Computed values

The reaction O-[C3H9Si]* + SiH2I2 → O-SiH2I* + [C3H9Si]I at a full inhibitor layer of (dimethylamino)trimethylsilane (bound by SiMe3(NMe2) + H* → SiC3H9* + C2H7N; 2.8 per nm²), less one molecule per cell, on amorphous SiO2 film surface with an areal OH density of 4.1/nm² (1.45 nm² cell) was studied in r2SCAN+rVV10 (remark: one patch of a glass that a learned potential made; the slab has a lower form), where its d_short(Si-I) of the reacting pairs at the TS equals 2.79 Å, its transition-state Si-I distance of the reacting pairs, longer of the two equals 3.12 Å, its d_short(Si-O) of the reacting pairs at the TS equals 1.80 Å and its transition-state Si-O distance of the reacting pairs, longer of the two equals 2.21 Å.